Calculated properties

Crystal	System	Method	Remark	Result
CoSi2(111) (bare, Si-Co-Si termination)	N atom (in N2; bonded to N) of reacted N2O (split into N2 (on Co) and O (on Si)), 0.91 nm⁻² coverage	r2SCAN ΔSCF on r2SCAN+rVV10 geometries	not checked against measurements; other products may be lower	N 1s core-level shift (CLS) in binding energy from N bonded to N in the free N2O molecule, after addition of the adsorbate-free work function -4.64 eV; nitrogen 1s binding energy shift excluding final-state relaxation (measured from N bonded to one neighbouring N in N2O vapour, aligned to the vacuum level by adding the adsorbate-free work function) 0.24 eV; final-state part of ΔBE(N 1s) vs. N bonded to N in N2O(g) (work function Φ of the adsorbate-free surface added) -4.88 eV
OH-covered Si-terminated TaSi2(10-12)	surface cell area 1.53 nm²	RPBE//rev-vdW-DF2	not checked against measurements	E_form per adsorbate (mean, 0.7 nm⁻², reference states H2O(g), H2(g)) -0.73 eV; E_form per adsorbate (mean, 2.0 nm⁻², reference states H2O(g), H2(g)) -0.74 eV
hydrolytic Si–N scission by the acid H3O⁺(aq) in a Si(NH2)F2-NH2 cluster representing silicon nitride	3 additional explicit water molecules, 1 M etchant, associative mechanism	LC-ωPBE-D3(BJ)/SMD//B3LYP-D4	this method missed its lab check; in ωB97M-V/SMD it lies below a neighboring minimum, so is no barrier from that side	ΔG(TS3, H transfer) vs. separated reactants at 25 °C -33.4 kJ mol⁻¹
clean (111) facet of Cu	reaction HfCp(NMe2)3 → Hf(C5H5)(NMe2)2* + NMe2* (HfCp(NMe2)3 = (cyclopentadienyl)tris(dimethylamido)hafnium) at a full inhibitor layer of 3-hexyne (bound by hexyne → C6H9* + ½ H2; 2.7 per nm²), less one molecule per cell,, in-plane cell area 1.48 nm², pressure of the gas 10 Pa	transition-state theory on r2SCAN+rVV10	not checked against measurements; an unconfirmed saddle; the inhibitors move aside, over an unknown barrier; the product can fall back, so it assumes a further step that takes 1 s; with estimated vibrations	log10 of net reaction events per site per second at 150 °C, disregarding competing reactions -23.2; log10 of net reaction events per site per second at 250 °C, disregarding competing reactions -22.0; log10 of net reaction events per site per second at 350 °C, disregarding competing reactions -21.2